Simulation summary

## manganese at the [1-10] tilt Σ3 (112) symmetric coincidence-site-lattice grain boundary in BCC Mo, solute at the Mo site with the most free volume, 1 atom per 0.73 nm²
r2SCAN results
remark: this method missed its lab check
segregation energy from substitutional solution in bulk molybdenum (negative when the solute is bound): -0.02 eV